Simulation summary

Q: What does r²SCAN with half a core hole give for an O atom (of a hydroxyl; neighbours Ga at 2.02 Å (which has 6 O), In at 2.23 Å (5 O), In at 2.48 Å (5 O); H at 0.981 Å; 0.98 Å from the defect) at interstitial H (charge +1; as a hydroxyl; nearest metals In at 2.3 Å, Ga at 2.4 Å, In at 2.5 Å, Ga at 2.6 Å and Ga at 2.9 Å) in amorphous InGaZnO4 (1 eV broadening, energy scale calibrated to ZnO's measured peak) (remark: such values missed their lab check; a learned potential made the glass)?
A: The leading-edge position of the O K-edge XAS at σ_abs = 0.25 Mb is 533.42 eV, the O K-edge XAS centroid (528–548 eV) is 540.06 eV, the O K-edge XAS peak position (1st of 3 peaks) is 534.4 eV, the O K-edge NEXAFS peak energy (2nd peak out of 3) is 537.0 eV and the energy of the 3rd of 3 peaks in the O K-edge XAS spectrum is 540.3 eV.